NiAgIr2 (space group P4/mmm); DFT (PBEsol); formation energy: 0.42 eV per atom